Within HISS, V_O with H and F added, near the amorphous SiO2/amorphous InGaZnO4 interface (1.2 Å deep in a-InGaZnO4, measured from interface 2) (remark: one site in one model; a metastable level in HSE06; the same calculation in HSE06 missed its lab check) is found to have a +1/0 trap level above the valence band edge of amorphous InGaZnO4 of 2.37 eV.